DFT results

When monoclinic silver diphosphide (AgP2) (space group P2_1/c, No. 14) (+1% biaxial strain parallel to (100)) is calculated with MS2, the calculated E_gap is 0.92 eV. When trigonal Sn3GeS2Se6 (space group P3m1, No. 156) (under uniaxial strain of +2.4% in the [1-100] direction) is calculated with optPBE-vdW (remark: doubtful: the gap is so narrow that the bands may be crossed or inverted), the calculated E_gap is 0.05 eV. We ran HSE06 on tetragonal YGa3N4 (space group I-42m, No. 121) and found that its calculated E_gap is 2.96 eV. When rhombohedral W4C3 (space group R3m, No. 160) is calculated with r2SCAN, the calculated E_gap is 0.00 eV. When rhombohedral In2GaB6 (space group R-3m, No. 166) is calculated with HSE06, the calculated E_gap is 0.00 eV. When trigonal MgSnSeO6 (space group P312, No. 149) is calculated with LDA, the calculated E_gap is 1.84 eV. We ran HSE06+D3(BJ) on monoclinic Hf2ZrSSe5 (space group Cm, No. 8) and found that its calculated E_gap is 0.83 eV. We ran PBEsol on ScIn2AlN4 (space group I-4) and found that its calculated E_gap is 1.68 eV. We ran HSE06 on LaPdZnSi2 (space group I-4m2) and found that its calculated E_gap is 0.00 eV. We ran r2SCAN+rVV10 on monoclinic PbTi4O9 (space group C2, No. 5) (lattice parameters set to PbGe4O9 values) and found that its calculated E_gap is 3.14 eV. We ran HSE06 on CaSn2Te3 (space group Immm) and found that its calculated E_gap is 0.93 eV. We ran PBE0-1/3 on trigonal Cd4Zn2STe5 (space group P3m1, No. 156) and found that its calculated E_gap is 2.21 eV.